Simulation summary

## VSTe (space group P2/m)
rVV10 results
remark: without LO-TO splitting
highest-frequency Γ mode without LO–TO splitting: 353 cm^-1

## VMo2SiN2 (space group #99)
PET-OMat-S (machine-learned potential) results
remark: without LO-TO splitting
highest-frequency Γ mode without LO–TO splitting: 571 cm^-1